r2SCAN on r2SCAN+rVV10 geometries gives a free-standing TiO₂(110) thin film (rutile, P42/mnm, 6 cation layers) (2×1 supercell, non-passivated, 1 Mg_Ti and 1 V_O in each 38 Å² cell, dopants placed in the outermost cation layer) (remark: not checked against measurements) a solution energy (taking up rock-salt MgO and giving off rutile TiO2) of 1.120 eV per Mg and a Δ(E_vac,near − E_vac,far) on doping (faces near to and far from the dopants) of -0.57 eV.
one-shot HSE06 on r2SCAN+rVV10 orbitals and geometries predicts that an isolated slab with 6 metal-atom layers built from bulk ferroelectric Pca21 ZrO₂ in the (100) orientation (polar axis: c, supercell: 1×2 (51 Å²), surfaces: bare, defects per supercell: 1 Mg_Zr + 1 V_O, dopant position: outermost cation layer) (remark: not checked against measurements; the doped film is only metastable) has a solution energy of Mg taking up rock-salt MgO and giving off monoclinic ZrO₂ of 0.191 eV per Mg.